r²SCAN on r²SCAN+rVV10 geometries gives a surface Hf atom (bonded to 5 O, and to C of the adsorbate; 1.6 Å below the adsorbate-free surface's top heavy atom) beside intact adsorbed C2H2 on hydroxylated monoclinic HfO2(-111), with 2.3 terminal OH and 2.3 bridging OH per nm² (coverage 0.76 per nm²) (remark: a bond of the surface opens) a Bader atomic charge q(Hf) in the electronic ground state of 2.62 e and a Bader charge on Hf in the core-hole state, including the charge of the hole of 2.73 e.